Simulation summary

anatase TiO$_{2}$:Si (2 Si_Ti per 8 f.u.), one unstressed quasirandom C2/m supercell, prototype anatase axes ordered a ≤ b, constant-strain values for one domain at 0 K by DFT-LDA (remark: the same calculation in r2SCAN+rVV10 missed its lab check) -> large-signal ε$_{r}$ (E ∥ b, ±1 MV/cm) 31.0, P(1 MV/cm) − P(0) along b 2.66 μC/cm2, dielectric energy density at an applied field of 1 MV/cm in the b direction 1.33 J/cm³
rutile TiO$_{2}$ with 1 Ti replaced by Sn in a supercell of 8 formula units, (110) film biaxially strained by -2%, C2/m structure, indexed on the parent rutile cell with a ≤ b, single domain, clamped at constant strain, 0 K by r2SCAN+rVV10 with PBEsol's Born charges and ε∞ (remark: this method missed its lab check; undoped rutile TiO2 comes out much too soft) -> cross-plane relative permittivity ε$_{r}$ from the D–E chord between ±1 MV/cm 116, induced OOP polarization at a bias field of 1 MV/cm 10.15 μC/cm2, capacitive energy density at 1 MV/cm (E ⊥ film plane) 5.80 J/cm³
anatase-structured TiO$_{2}$, (001)-oriented film under -0.5% biaxial strain, space group I41/amd, axes of the ideal anatase cell with a ≤ b, single domain, 0 K, constant strain by r2SCAN+rVV10 with PBEsol's Born charges and ε∞ (remark: this method missed its lab check) -> cross-plane relative permittivity ε$_{r}$ from the D–E chord between ±1 MV/cm 27.9, induced OOP polarization at a bias field of 1 MV/cm 2.38 μC/cm2, capacitive energy density at 1 MV/cm (E ⊥ film plane) 1.21 J/cm³
aluminum-doped TiO$_{2}$ anatase (2 Al in place of titanium and 1 vacant oxygen site in 8 formula units), lowest arrangement found, (101) film at -2% biaxial strain, space group P1, the ideal anatase cell's axes, single domain at 0 K and fixed strain by DFT-LDA (remark: the same calculation in r2SCAN+rVV10 missed its lab check; the anatase cell is partly reconstructed; functionals give different space groups; for one orientation of the dopants) -> cross-plane relative permittivity ε$_{r}$ from the D–E chord between ±1 MV/cm 16.6, induced OOP polarization at a bias field of 1 MV/cm 1.38 μC/cm2, capacitive energy density at 1 MV/cm (E ⊥ film plane) 0.69 J/cm³
perovskite SrTiO3 with 1 Ba for Sr in 4 formula units, (001) film at +2% biaxial strain, space group Pm, pseudocubic axes a ≤ b, single domain at 0 K and fixed strain by GGA-PBEsol (remark: the same calculation in r2SCAN+rVV10 missed its lab check; functionals give different space groups; for one orientation of the dopants; the cell is polar, so this may be a frozen ferroelectric's response; omits the quantum motion that keeps real SrTiO3 non-polar) -> cross-plane relative permittivity ε$_{r}$ from the D–E chord between ±1 MV/cm 96.8, induced OOP polarization at a bias field of 1 MV/cm 8.48 μC/cm2, capacitive energy density at 1 MV/cm (E ⊥ film plane) 4.05 J/cm³
rutile TiO$_{2}$ with 3 Ti replaced by Sn in a supercell of 8 formula units, one quasi-random cell, stress-free, space group Imm2, the ideal rutile cell's axes a ≤ b, single domain at 0 K and fixed strain by r2SCAN+rVV10 with PBEsol's Born charges and ε∞ (remark: this method missed its lab check; functionals give different space groups; the cell is polar, so this may be a frozen ferroelectric's response; undoped rutile TiO2 comes out much too soft) -> large-signal ε$_{r}$ (E ∥ b, ±1 MV/cm) 53.9, induced polarization ΔP$_{b}$ at 1 MV/cm (E ∥ b, polarity with the weaker response) 4.35 μC/cm2, stored energy density at 1 MV/cm along the b axis for the stiffer field polarity 2.14 J/cm³, electric-field-induced polarisation under 1 MV/cm in the more polarisable sense of the b axis 5.02 μC/cm2, b-axis energy storage density (ESD) at 1 MV/cm in the softer sense 2.60 J/cm³
perovskite SrSnO3, (001) film at +1% biaxial strain, space group Pnma, pseudocubic axes a ≤ b, single domain at 0 K and fixed strain by DFT-LDA (remark: not checked against measurements) -> cross-plane relative permittivity ε$_{r}$ from the D–E chord between ±1 MV/cm 16.2, induced OOP polarization at a bias field of 1 MV/cm 1.35 μC/cm2, capacitive energy density at 1 MV/cm (E ⊥ film plane) 0.67 J/cm³
rutile TiO$_{2}$, single-domain (001) film, 50% of the misfit to WO$_{2}$ accommodated elastically, I$\bar{4}$ structure, referred to ideal rutile axes a ≤ b, 0 K, constant-strain conditions by GGA-PBEsol (remark: the same calculation in r2SCAN+rVV10 missed its lab check; undoped rutile TiO2 comes out much too soft) -> cross-plane relative permittivity ε$_{r}$ from the D–E chord between ±1 MV/cm 209, induced OOP polarization at a bias field of 1 MV/cm 18.39 μC/cm2, capacitive energy density at 1 MV/cm (E ⊥ film plane) 9.54 J/cm³